Calculated properties

- AlGa₃S₆ in #1: WC E_mix (ref. Ga₂S₃ and Al₂S₃, both Cc) 2.181 meV/atom
- Ti₂MnRu in #225: DFT-LDA computed bandgap energy 0.0 eV